DFT results

Fm$\bar{3}$m Ag(100) deposited on P$\bar{4}$2$_{1}$m BaS$_{3}$(100); r2SCAN+rVV10 with HSE06 band edges (remark: this method failed a lab check: a barrier's change between two metals on one substrate); n-type SBH: 0.941 eV; p-type SBH: 1.51 eV
Pnma Sr3GeO(010) on P21/c TaON(100); r2SCAN+rVV10 with HSE06 band edges; valence band offset of Sr$_{3}$GeO with respect to TaON: 2.85 eV; conduction band offset of Sr$_{3}$GeO with respect to TaON: 0.435 eV